Task: estimate the SCAN result for calcium dioxide (CaO2) (No. 71) (-2.25% biaxial strain in the (100) plane, other dimensions held).
Answer: strain energy per atom 11.97 meV per atom and average in-plane stress (tensile positive) -6.422 GPa

Task: estimate the r2SCAN result for InAlO3 (No. 160) (+0.5% uniaxial strain along [11-20]).
Answer: strain energy per atom 0.161 meV per atom and axial stress under uniaxial loading (tensile positive) 1.097 GPa

Task: estimate the r2SCAN result for ZnIn2SnN4 (No. 82) (+6.75% shear strain between [100] and [001]).
Answer: strain energy per atom 19.09 meV per atom and shear stress σ_s 6.247 GPa

Task: estimate the rigid-ion Morse (force field) result for MgZnO2 (No. 123) (-3% uniaxial strain along [110]).
Answer: strain energy per atom 7.454 meV per atom and axial stress under uniaxial loading (tensile positive) -9.102 GPa